## zinc-blende GaAs (F-43m), O on As's site next to S on As's site, charge +1, spin 1/2, about Cs symmetry, nucleus: As with 4 Ga at 2.45 to 2.46 Å, 6.23 Å from the atom with the most spin, mean of 2 alike
r2SCAN on HSE06 geometries results
remark: this charge is never the stable one; rough, as it's sensitive to the k-mesh
CQ(⁷⁵As): -6.70 MHz